First-principles data

PBEsol run on Ba₂VS₄ (100) surface in I4/mmm, No. 139, slab thickness = 11.5 Å finished: net magnetic moment μ = 0.12 μ_B/atom
HSE06 run on Mn6Ge2P in P-62m finished: net magnetic moment μ = 2.16 μ_B/atom
r2SCAN+rVV10 run on Ti₃Co₂Ru₂Al in C2/m, No. 12 finished: net magnetic moment μ = 0.13 μ_B/atom
HSE06 run on Ca₂Ru₃O₈ (110) surface in C2/m, No. 12, slab thickness = 9.9 Å finished: net magnetic moment μ = 0.23 μ_B/atom
HISS run on LiCrBr4 in P2/m finished: net magnetic moment μ = 0.50 μ_B/atom
HSE06 run on Cs₂MoOCl₅ (100) surface in I4mm, No. 107, slab thickness = 14.3 Å finished: net magnetic moment μ = 0.11 μ_B/atom
r²SCAN run on Ti₂VO₆ (100) surface in Pnnm, No. 58, slab thickness = 9.3 Å finished: net magnetic moment μ = 0.11 μ_B/atom
r2SCAN+D3(BJ) run on MnV2S6 in C2/m finished: net magnetic moment μ = 0.49 μ_B/atom
HSE06 run on CuFeSb, (11-20) film, about 8 Å thick, with Au for the outermost Cu finished: net magnetic moment μ = 1.01 μ_B/atom
LDA run on Ru₂CoCu (11-20) surface in P-6m2, No. 187, slab thickness = 5.2 Å finished: net magnetic moment μ = 0.52 μ_B/atom
r²SCAN run on YMnGe, (001)-oriented slab, thickness: approx. 14 Å, indexing: ordered cell, substitution: Mg for outermost Y finished: net magnetic moment μ = 0.99 μ_B/atom
HISS run on Na₃Sr₃Sb₂Bi, (10-10)-oriented slab, thickness: approx. 14 Å, indexing: ordered cell, substitution: Eu for outermost Sr finished: net magnetic moment μ = 0.78 μ_B/atom
HISS run on CuF₃ in C2/m, No. 12, two-dimensional structure, number of layers: 1 finished: net magnetic moment μ = 0.50 μ_B/atom
MVS run on IrCo₂Ni₂Al₅ in P4mm, No. 99 finished: net magnetic moment μ = 0.14 μ_B/atom
PBEsol run on Al₂VO₅ (001) surface in Cmcm, No. 63, slab thickness = 9.6 Å finished: net magnetic moment μ = 0.12 μ_B/atom
PBEsol run on Ti₅MoMn₆ (001) surface in Immm, No. 71, slab thickness = 6.2 Å finished: net magnetic moment μ = 0.55 μ_B/atom